DFT results

With DFT-PBEsol, we obtain for the band of the bend of OH bonded to Ga and Ti (the higher in wavenumber of 2 such; one mode per cell) at the reacting site after the step O-H* + TiCl4 → O-TiCl3* + HCl on a-InGaZnO<sub>4</sub> terminated by OH at an areal density of 6.9 nm⁻² (1.2 nm² cell) (remark: such values missed their lab check in r2SCAN+rVV10; one small patch, and a learned potential made the glass; the product may have lower forms) a harmonic wavenumber of 858 cm-1.
Calculations on the band of the rock of CH3 bonded to Si (2 modes per cell) at the reacting site after the step SiH3CH3(g) → SiH3* + CH3* (at the two atoms of one dimer (bare Si and bare Ge)) on otherwise H-passivated Si(001)-(2×1) surface (2.4 nm² cell) with DFT-PBEsol (remark: the product may have lower forms) yield an ω<sub>harm</sub> (intensity-weighted mean) of 745 cm-1.